Simulation summary

According to rev-vdW-DF2//r2SCAN+rVV10, the etch step (*Si)2(*SiH)Si(OH) + HF(g) → (*Si)2(*SiH)SiF + H2O(g) (HF replacing OH) on one-OH-one-H-per-dimer Si(100)-(2×1) with all OH on the same side of the row (1.18 nm² cell) (remark: r2SCAN+rVV10 missed its lab check on barriers) has an activation barrier (from the adsorbed state) of 0.81 eV, a transition-state energy (relative to the separated reactants) of 0.10 eV and a reverse barrier (from the adsorbed products) of 0.80 eV.
At the RPBE//r2SCAN+rVV10 level, the reaction SiMe3(NMe2) → SiMe3* + NMe2* (dissociative adsorption) on bare α-quartz SiO2(0001), closed by siloxane bridges (1.44 nm² cell) (remark: r2SCAN+rVV10 missed its lab check on barriers; may be largely strain) shows an activation barrier (from the adsorbed state) of 4.10 eV, a transition-state energy (relative to the separated reactants) of 4.47 eV, a reverse barrier of 0.13 eV and an overall barrier (largest rise from any state to a later one) of 4.47 eV.